Calculated properties

According to LAK, L12 Al3Sc (r²SCAN geometry) has a Sharvin conductance per unit area through the (001) plane of 0.580 ×10¹⁵ S/m², a Sharvin conductance per unit area through the (110) plane of 0.570 ×10¹⁵ S/m² and a Sharvin conductance per unit area through the (111) plane of 0.545 ×10¹⁵ S/m². According to PBEsol + Landauer transport, the bcc Mo(110) / L12 Al3Li(111) junction (stacking listed from the bottom, 12:3 coincidence supercell, up to 2.5% strain, close-packed rows aligned) (remark: the same calculation in r2SCAN missed its lab check on sharp joins of pure metals; an idealized interface) has an ASR (area-specific resistance) of 1.32 fΩ m², an average reflection probability R for electrons incident from the lower Mo side of 63.4 %, a R̄ for electrons incident from the upper Al3Li of 52.5 % and a Landauer–Büttiker conductance per unit area of 0.4405 ×10¹⁵ S/m². According to PBE0-D3(BJ)//ωB97X-D3(BJ), Cl atom elimination from Hf(SiCl3)Cl3 upon gas-phase electron capture to leave the Hf(SiCl3)Cl2⁻ anion (remark: not checked against measurements) has a 0 K thermochemical threshold energy of 3.26 eV. According to LAK on r2SCAN geometries, an O atom (bonded to 1 In, 1 Ga and 2 Zn; 2.95 Å from the defect) at an O vacancy holding two H (charge +2; as one H on metal and a hydroxyl; the missing O was bonded to 4 In; nearest metals In at 2.3 Å, In at 2.3 Å, In at 2.3 Å, In at 2.6 Å and Ga at 3.6 Å) in underdense amorphous InGaZnO4 of density 5.53 g/cm³ (remark: such values missed their lab check; a learned potential made the glass) has an oxygen-17 quadrupolar coupling C_Q of 3.65 MHz.